{"compound": "K4US5", "space_group": "I4", "method": "r2SCAN shifted to the HSE06 gap + spin-orbit coupling", "index of refraction at 589 nm for light polarized perpendicular to the c-axis": 2.46, "refractive index at 589 nm for light polarized along c": 2.34}
{"compound": "ilmenite-type CoMnO₃", "method": "r2SCAN+U", "calculated bandgap energy [eV]": 1.51}
{"compound": "ZrRh₆Ga₅", "space_group": "Cmmm", "method": "r2SCAN meta-GGA", "gallium 4p occupation number per atom": 2.1, "band center ε_4p − E_F of occupied Ga states [eV]": -4.48}
{"compound": "Sr2PbPuO6", "space_group": "P21/c", "method": "r2SCAN shifted to the HSE06 gap", "calculated optical absorption onset relative to E_g [eV]": 0.14, "direct absorption edge (α = 10 μm⁻¹) [eV]": 2.58, "direct absorption coefficient at 589 nm [per μm]": 0.79, "maximum theoretical PV efficiency for a 0.5-micrometer-thick absorber (direct absorption only) [%]": 18.4}
{"compound": "CeCdBr₆", "space_group": "C2/m", "method": "r2SCAN meta-GGA", "non-SOC r2SCAN band gap [eV]": 1.21}
{"compound": "AgIn(SO₄)₂", "space_group": "R-3", "method": "r2SCAN meta-GGA", "silver 4d occupation number per atom": 10, "normalized first moment of the occupied Ag 4d projected density of states about the VBM [eV]": -0.58, "indium 5s occupation number per atom": 0.5, "normalized first moment of the occupied In 5s projected density of states about the VBM [eV]": -7.60, "indium 5p occupation number per atom": 0.8, "normalized first moment of the occupied In 5p projected density of states about the VBM [eV]": -6.42}
{"compound": "C₁₀H₄Br₄N₂", "space_group": "P-1", "method": "r2SCAN+rVV10", "single-crystal elastic constant C44 [GPa]": 4.7, "single-crystal elastic constant C55 [GPa]": 4.4, "single-crystal elastic constant C66 [GPa]": 9.4, "single-crystal elastic constant C14 [GPa]": -1.9, "single-crystal elastic constant C15 [GPa]": -1.2, "single-crystal elastic constant C16 [GPa]": 6.0}
{"compound": "Y₄AuPSe₂", "space_group": "P2/m", "method": "r2SCAN meta-GGA", "lightness (L*)": 58, "CIE 1976 a* coordinate": 1, "CIE 1976 b* coordinate": -5, "chroma C*": 5}
{"compound": "Cd₃BeS₄", "space_group": "P-43m", "method": "HSE06 hybrid DFT", "calculated bandgap energy [eV]": 2.76}
{"compound": "FrAmS₂", "space_group": "R-3m", "method": "r2SCAN+rVV10", "lightness (L*)": 53, "CIE 1976 a* coordinate": 0.00, "CIE 1976 b* coordinate": 5, "chroma C*": 5}
{"compound": "HfZrBiSb", "space_group": "P-6m2", "method": "r2SCAN+rVV10", "remark": "metallic, and in good metals electrons carry most of the heat", "bulk-to-shear modulus ratio": 2.14, "speed of sound (longitudinal) [km/s]": 4.02, "sound velocity v_T (shear mode) [km/s]": 2.16, "Debye sound velocity v_D [km/s]": 2.41, "θ_D [K]": 245, "minimum lattice contribution to the thermal conductivity [W/mK]": 0.54}
{"compound": "SrCeGe₂O₇", "space_group": "C2", "method": "r2SCAN meta-GGA", "effective hole mass parallel to b [m₀]": 5.9, "effective hole mass m_h parallel to [10−1] [m₀]": 6.2, "hole effective mass at 22° from [101] [m₀]": 7.6}
{"compound": "RbZnRuBr6", "space_group": "P312", "method": "r2SCAN+rVV10", "local magnetic moment on Ru [μB]": 0.75}
{"compound": "TiPd₃Zn₂", "space_group": "P4/mmm", "method": "r2SCAN meta-GGA", "ρλ figure of merit along the worst transport axis [×10⁻¹⁶ Ω m²]": 14.2, "current spin polarization [%]": 2}
{"compound": "fluorosulfonyl azide (N₃SO₂F)", "space_group": "Cc", "method": "r2SCAN+rVV10", "nitrogen 2p occupation number per atom": 3.1, "normalized first moment of the occupied N 2p projected density of states about the VBM [eV]": -4.19, "sulfur 3p occupation number per atom": 1.5, "normalized first moment of the occupied S 3p projected density of states about the VBM [eV]": -6.97, "oxygen 2p occupation number per atom": 4.7, "normalized first moment of the occupied O 2p projected density of states about the VBM [eV]": -2.62}
{"compound": "LaYPdZn", "space_group": "Amm2", "method": "r2SCAN meta-GGA", "volume per atom [Å³/atom]": 24.8}